First-principles data

Compound; Space group; System; Method; Remark; Result
the reaction NH3* + O* → NH2* + OH* on Si-terminated HfSi(210) (axes b < c < a); -; -; harmonic transition-state theory on r²SCAN+rVV10//rev-vdW-DF2; the same calculation in rev-vdW-DF2 missed its lab check on barriers; "log10 of the forward reaction rate per site in s⁻¹ at unit coverages and 200 °C -2.7; log10 of the forward reaction rate per site in s⁻¹ at unit coverages and 300 °C -0.2; log10 of the forward reaction rate per site in s⁻¹ at unit coverages and 400 °C 1.6; 300 °C reverse rate constant per site at unit coverages, log10(k/s⁻¹) 8.7"
amorphous In-Ga-Zn oxide (In:Ga:Zn = 4:1:1); -; "In atom (bonded to 5 O; 2.81 Å from the defect) at interstitial H (charge +1; as a hydroxyl; nearest metals Ga at 2.7 Å, In at 2.7 Å, In at 2.8 Å, In at 2.9 Å and In at 3.0 Å)"; DFT-r2SCAN; "such values missed their lab check, which had only other elements; a learned potential made the glass; includes a lasting rearrangement of the glass; the sign means little, as η is near 1"; "¹¹⁵In nuclear quadrupole coupling constant (C_Q) 209 MHz; ηQ 0.91"
the transition state of the gas-phase addition VOCl3 + SiH2Cl2 → V(SiH2ClO)Cl4; -; singlet path; ωB97X-D3(BJ); -; "absolute value of the imaginary frequency 170 cm-1; net charge of the first reactant fragment from Hirshfeld population analysis 0.04 e"
niobium; Im-3m, #229; phosphorus replacing niobium at the pure edge (1/2)⟨111⟩ dislocation, slip vector 1/2⟨111⟩ on (110), line sense along ⟨112⟩, one defect per 8.0 Å of dislocation length; DFT-PBEsol; -; "distance between P and its closest neighboring atom at the core 2.48 angstrom; Löwdin Q(P), core site -0.15 e; distance from the dislocation core center to the most stable site 0.9 angstrom; excess Voronoi cell volume at its preferred segregation site in the solute-free core -3.1 %"
Ga7AlAs8; F-43m, #216; Fe incorporated on the Al sublattice (FeAl), alloy with an ordered atomic arrangement; r²SCAN with HSE06 band edges; "such peaks were too low in GaN; this method missed its lab check on levels"; peak photon energy emitted if electron capture by the 0 charge state is radiative 0.67 eV
non-crystalline In-Ga oxide of metal composition In:Ga = 2:1; -; O atom (bonded to 2 In and 2 Ga at 1.90 to 2.33 Å), melt-quench model no. 8, without defects; HSE06 on r²SCAN geometries; "such values missed their lab check; a learned potential made the glass"; C_Q(¹⁷O) -2.08 MHz
SiO2 α-quartz (0001) with 9.7 geminal Si–OH per nm², following replacement of 9.7 OH per nm² with F; -; one impact of a neutral 25 eV Ar atom, normal incidence, aimed 0.1 Å from the highest Si atom, on a line passing 0.91 Å from an F 1.3 Å above the top and 0.10 Å from an Si at the top, slab at 0 K, depths below the host's highest atom, negative above it; r²SCAN molecular dynamics; one trajectory, not a mean; "projectile depth at 1.2 fs -4.43 angstrom; projectile depth at 7.1 fs -3.78 angstrom; projectile depth at 13 fs -3.14 angstrom; projectile depth at 20.4 fs -2.42 angstrom; projectile depth at 29.8 fs -1.78 angstrom; projectile depth at 44.2 fs -1.34 angstrom"
theta-alumina; -; vacancy on the Al sublattice (VAl), 4-coordinate Al site, mean Al–O bond length 1.77 Å, spin-only moments 3 μB (charge +2) and 2 μB (charge +1); HISS; "the same atoms are lower as another defect; the spin is unsure; from an extrapolated curve; such barriers missed their lab check, and real ones can be far lower"; hole capture barrier from Marcus theory (initial charge state +1) 0.19 eV
O vacancy near the interface of SiO2 on polar GaN surfaces; -; 6.1 Å into the amorphous SiO2 from interface 1, the Ga face, (0001), of GaN against SiO2, total charge 0, reaction: Si-Si + H2 → Si-H + H-Si; r²SCAN+rVV10 + transition-state theory with a kT/h prefactor; "one path at one site in one model; may include a change elsewhere in the stack; not checked against measurements"; "lg(kf/s⁻¹), ZPE-corrected, at 125 °C -13.2; lg(kf/s⁻¹), ZPE-corrected, at 400 °C -2.3; log10 kr (s⁻¹, ZPE-corrected, T = 125 °C) -33.5; log10 kr (s⁻¹, ZPE-corrected, T = 400 °C) -14.3"
oxidation of SiF3-SiH3 (a cluster analogue of silicon) at its Si-Si linkage by H2O2 plus NH3 in aqueous media; -; 3 additional explicit water molecules, 1 M preassociated etchant, stepwise oxidation; ωB97M-V/SMD//B3LYP-D4; "this method missed its lab check; in ωB97M-V/SMD it lies below a neighboring minimum, so is no barrier from that side"; relative Gibbs energy of TS2 (hydrogen transfer, 25 °C, separated reactants as zero) 29.7 kJ/mol
monoclinic hafnium oxide; -; pair made of Y incorporated on the Hf sublattice and W incorporated on the Hf sublattice (YHf–WHf), lowest-energy structure taken separately for each charge; DD-r²SCAN; "the supercell may bias an open shell's anisotropy; not checked against measurements"; "algebraically smallest eigenvalue of Pij, the elastic dipole tensor, in the 0 charge state (positive if the crystal expands) 2.1 eV; P2 (q = 0), elastic dipole tensor eigenvalue with P1 ≤ P2 ≤ P3 (positive for expansion) 3.3 eV; largest principal value of the elastic dipole tensor in charge state 0 (positive for lattice expansion) 3.6 eV"
β-Si3N4(0001) (NH2: 6.0/nm², NH: 6.0/nm²); -; "reaction Al-N-H* + TaCl5 → Al-N-TaCl4* + HCl (next cycle's ligand exchange; following N-H* + AlMe3 → N-AlMe2* + CH4 and then N-AlMe2* + NH3 → N-AlMe(NH2)* + CH4 and then N-AlMe(NH2)* + NH3 → N-Al(NH2)2* + CH4; the grafted Al is bonded to one N and two NH2 of the surface), lateral cell size 1.50 nm²"; HSE06-D3(BJ)//r²SCAN+rVV10; "not checked against measurements; includes a rearrangement of the surface; other bonds change too"; E_ads before reaction (negative = bound) -2.75 eV